With Boltzmann equation in r2SCAN, we obtain for RhTiSbO₆ [P4₂nm] (temperature: 300) a r2SCAN BTE lattice thermal conductivity at room temperature, averaged over x, y and z of 20.43 W/mK, a minimum principal component of κ_ph(300 K) from the BTE at the r²SCAN level of 19.90 W/mK, a κ_L anisotropy (max/min) at room temperature from the r²SCAN phonon BTE of 1.08, a mean relative phonon linewidth at room temperature (BTE, r2SCAN) of 0.97 % and a coherence fraction κ_C/(κ_P + κ_C) at room temperature from r2SCAN BTE calculations of 2.03 %.
With HSE06 with independent particles, we obtain for MnSc₂Se₂S₂ [Cm] an ε_∞ (HSE06-IPA) of 6.92 and an α at 248 nm based on the HSE06 electronic structure of 66.96 per μm.
With DFT-r2SCAN, we obtain for Hf₃TaC₂N₂ [R3̄m] a modulus of rigidity (G) of 195 GPa and a modulus of elasticity of 475 GPa.
With r2SCAN+rVV10, we obtain for Cu₂ZnGeTe₃S [Cm] a width of the hyperbolic energy window of 0.00 eV, a C* of 4, a L* value of 62, a color coordinate a* of -1, a b* (yellowness/blueness) of -4 and an α_sol (flat surface) of 67 %.
With Eliashberg theory (on r2SCAN's linear response, with PBEsol's spin-orbit correction), we obtain for CoTe₅ [P3̄m1] (spin-orbit: if heavy) a r2SCAN superconducting coherence length in the clean limit, including any spin-orbit correction of 138 nm and an electron–phonon coupling constant times mean square phonon energy (r2SCAN, including any spin–orbit correction) of 107 meV².
With DFT-HSE06, we obtain for ScNb₃O₆ [R3̄c] (remark: without LO-TO splitting) an ω_max(Γ) of 731 cm^-1.
With DFT-HSE06, we obtain for Sc3InS6 [R3] a computed lowest direct bandgap of 2.83 eV.
Calculations on ScOs₃C [Pm3̄m] with DFT-r2SCAN yield a volume of 14 Å³/atom.
Calculations on Ba₆SrBi₃F₈ [P4mm] with r2SCAN+rVV10 yield a polarization-dependent reflectance difference (633 nm) of 55 points, an average interband ε_2 from 800 to 2500 nm of 0.0, a mean absorption cross section per unit volume of a small sphere in water at wavelengths from 700 to 1350 nm of 37.3 μm² per μm³ and a mean absorption cross section per unit volume of a small sphere in water at wavelengths from 400 to 700 nm of 3.8 μm² per μm³.
Calculations on Sc2Al4C5 [R-3m] with DFT-r2SCAN yield a bulk modulus B_0 of 168 GPa.
Calculations on Rh₁₃Ag₃In₁₄ [P3̄m1] with DFT-r2SCAN yield an enthalpy of formation of -0.4 eV atom⁻¹.
With Boltzmann equation in r2SCAN+rVV10, we obtain for platinum(II) iodide [Pnnm] (temperature: 300) (remark: relaxed again to an a axis 6% shorter than its try's) a r2SCAN BTE lattice thermal conductivity at room temperature, averaged over x, y and z of 2.15 W/mK, a minimum principal component of κ_ph(300 K) from the BTE at the r²SCAN level of 0.36 W/mK, a κ_L anisotropy (max/min) at room temperature from the r²SCAN phonon BTE of 15.75, a mean relative phonon linewidth at room temperature (BTE, r2SCAN) of 3.47 % and a coherence fraction κ_C/(κ_P + κ_C) at room temperature from r2SCAN BTE calculations of 2.54 %.
Calculations on rock-salt InN [Fm-3m] with DFT-r2SCAN yield a net magnetic moment μ of 0.0 μB/atom.
With r2SCAN+rVV10, we obtain for ordered Hf₀.₅Zr₀.₅Br₄ [C2] a modulus of rigidity (G) of 14 GPa and a modulus of elasticity of 35 GPa.
With DFT-PBEsol, we obtain for YSnSi [Cmcm] a bulk resistivity at room temperature of 16 uOhm cm.
Calculations on HfGeTe [P4/nmm] with r2SCAN+rVV10 yield a mass per unit volume of 9.92 g/cc, a signed distance to the hull of all other phases (positive above) of 14 meV atom⁻¹, a cohesive energy per atom of 5.18 eV atom⁻¹ and a Fermi-level density of states of 0.12 per eV per atom. Experiment gives HfGeTe (P4/nmm) a density of 9.88 g/cm³ (tetragonal, X-ray density).